Computed values

YUBi2 (P4/mmm) / PBEsol+SOC / mean density of states in a window of roughly ±0.4 eV centred on EF 1.520 states/eV per atom / max. atomic spin moment ms 2.031 Bohr magnetons / highest atom-resolved orbital moment mL in absolute value 3.718 Bohr magnetons
Pt3Ag7 (Pmm2), (110) surface, 6.9 Å film / DFT-PBEsol / mean density of states in a window of roughly ±0.2 eV centred on EF 0.634 states/eV per atom